[PET-OMat-S (machine-learned potential)] trigonal Pb₃Sn₃Si₂ (space group P3m1, No. 156), (0001) in-plane biaxial strain of +1%: lowest optical phonon at the zone centre (negative if imaginary) = 18.47 cm⁻¹
[r2SCAN] tetragonal RhZr₂Y (space group P4mm, No. 99) (remark: doubtful): Drude plasma energy (along c) = 2.775 eV